First-principles data

* monoclinic ordered Hf0.75Zr0.25S2 in P2/m, No. 10: PBEsol heat of formation -1.5 eV per atom
* rhombohedral F6 Pd1 Sr1 in R-3m, No. 166: rev-vdW-DF2 heat of formation -2.4 eV per atom
* trigonal I3 K2 Na1 in P-3m1, No. 164: optB88-vdW heat of formation -1.7 eV per atom
* Cd2ZnSeS2 in Cmc21: PBEsol heat of formation -0.7 eV per atom
* tetragonal Cu1 Si2 Ti1 in P4/nmm, No. 129: PET-OMat-S (machine-learned potential) heat of formation -0.4 eV per atom
* tetragonal Ag1 Au1 Sc2 in P4/mmm, No. 123: vdW-DF-cx (remark: doubtful: it includes the strain energy of another functional's geometry) heat of formation -0.6 eV per atom
* Tl2SBr6 in Fm-3m: r2SCAN heat of formation -0.6 eV per atom
* tetragonal BeTe (beryllium telluride) in P42/mnm, No. 136: r2SCAN heat of formation -0.4 eV per atom
* tetragonal Ba1 Cu2 Pt2 in I4/mmm, No. 139: r2SCAN heat of formation -0.3 eV per atom
* tetragonal P1 Sc1 Se1 in I4/mmm, No. 139: HSE06 (remark: doubtful: it includes the strain energy of another functional's geometry) heat of formation -1.3 eV per atom
* tetragonal Co1 Ga1 Ir2 in P4/mmm, No. 123: HSE06 (remark: not the ground state; doubtful) heat of formation -0.4 eV per atom
* cubic Na3 Nb1 Se4 in I-43m, No. 217: r2SCAN heat of formation -1.2 eV per atom
* chalcopyrite CaGeN2: WC heat of formation -0.9 eV per atom
* LiNbIrGa in F-43m: BEEF-vdW heat of formation -0.6 eV per atom
* tetragonal S2 Ta3 in I4/mmm, No. 139: vdW-DF2 heat of formation -0.6 eV per atom
* orthorhombic Hg3 Se2 Te2 Zn1 in Amm2, No. 38: WC heat of formation -0.2 eV per atom
* tetragonal Cu1 Ti1 W1 in P4/nmm, No. 129: PBEsol heat of formation -0.1 eV per atom
* hexagonal B2 Ca1 Co3 in P6/mmm, No. 191: PBEsol heat of formation -0.4 eV per atom
* Sn2HfS2Se4 in P3m1: optB88-vdW heat of formation -0.8 eV per atom
* MgAs4O8 in P-1: MACE-MPA-0 (machine-learned potential) heat of formation -1.4 eV per atom
* triclinic Ba1 Ni1 O2 S2 Sr2 in P1, No. 1: GAM (remark: doubtful: it includes the strain energy of another functional's geometry) heat of formation -1.5 eV per atom
* rhombohedral Mn3 S2 Te2 Zn1 in R3m, No. 160: PET-OMat-S (machine-learned potential) (remark: not the ground state) heat of formation -0.4 eV per atom
* cubic Nb1 Rh1 Ta1 Ti1 in F-43m, No. 216: PBEsol heat of formation -0.4 eV per atom
* MgY2Ag in P4/mmm: r2SCAN heat of formation -0.2 eV per atom